Simulation summary

compound	space group	method	result
La4NiS7	C2/m	HSE06	calculated electronic band gap 1.2 eV
orthorhombic dicalcium ferrite (Ca<sub>2</sub>Fe<sub>2</sub>O<sub>5</sub>)	Pnma	r²SCAN+U shifted to the HSE06 gap	n<sub>a</sub>(589 nm) 2.09; n (E ∥ b, λ = 589 nm) 2.13; c-axis refractive index at 589 nm 2.10
cubic B<sub>12</sub>SrY	Fm-3m	r²SCAN	calculated electronic band gap 0.0 eV
LiTeI4	Cccm	r²SCAN+rVV10	zz component of the Li electric-field-gradient tensor in its principal axis system 0.01 ×10²¹ V/m²; zz component of the Te electric-field-gradient tensor in its principal axis system 28.9 ×10²¹ V/m²; electric field gradient asymmetry η at the tellurium nucleus 0.04
monoclinic AsAuSn<sub>3</sub>	C2/m	r²SCAN+rVV10	zz component of the As electric-field-gradient tensor in its principal axis system 5.45 ×10²¹ V/m²; electric field gradient asymmetry η at the arsenic nucleus 0.96; magnitude of C<sub>Q</sub>(As) 40.9 MHz; maximum arsenic nuclear quadrupole resonance (NQR) frequency 23.4 MHz
Dy2Be2GeO7	P-421m	r²SCAN shifted to the HSE06 gap	refractive index at 589 nm (E ⊥ c) 1.86; c-axis refractive index at 589 nm 1.83
tetragonal IrMg<sub>4</sub>Pd<sub>3</sub>	P4/mmm	r²SCAN	absorption cross section per unit volume of a small sphere in water from 400 to 700 nm 23 μm²/μm³; absorption cross section per unit volume of a small sphere in water from 700 to 1350 nm 4.8 μm²/μm³
CaIrZn3	P4/nmm	r²SCAN	reflectivity (450 nm) 47 %; reflectivity (550 nm) 61 %; reflectivity (633 nm) 62 %; reflectivity (650 nm) 63 %
Rb2InGaF6	R-3	r²SCAN	m<sub>e</sub>* in the ab plane 0.78 m₀; electron effective mass along [001] 1.8 m₀
cubic AgLaPd<sub>4</sub>	F-43m	r²SCAN	intraband plasma frequency 4.00 eV; Fermi velocity v<sub>F</sub> (rms) 3.55 ×10⁵ m/s; bulk resistivity × electron mean free path 12.4 ×10⁻¹⁶ Ω m²
orthorhombic AlBaLaO<sub>4</sub>	P2<sub>1</sub>2<sub>1</sub>2<sub>1</sub>	r²SCAN+SOC	spin-orbit-induced spin splitting in the valence band 4 meV; energy separation of the spin-split conduction bands 6 meV
Li3LaI6	C2	r²SCAN+SOC	r²SCAN bandgap including SOC 3.14 eV
cubic O<sub>6</sub>TeThTl<sub>2</sub>	Fm-3m	r²SCAN	avg. Bader charge (Tl) 0.75 e; avg. Bader charge (Th) 2.80 e; avg. Bader charge (Te) 3.44 e; avg. Bader charge (O) -1.29 e
HfRh4Zn2Ge	P4/mmm	r²SCAN	interband ε<sub>2</sub> at 0.5 eV 18; interband ε<sub>2</sub> at 0.75 eV 45; interband ε<sub>2</sub> at 1 eV 24; interband ε<sub>2</sub> at 1.25 eV 24; interband ε<sub>2</sub> at 1.5 eV 24; interband ε<sub>2</sub> at 2 eV 19
K2Zr(IO3)6	R-3	r²SCAN	band gap E<sub>g</sub> neglecting spin-orbit coupling (r2SCAN) 3.86 eV
Rb6AgF8	P-1	r²SCAN	ΔE to next VB (same spin) 0.77 eV; ΔE to VB top of opposite spin 0.17 eV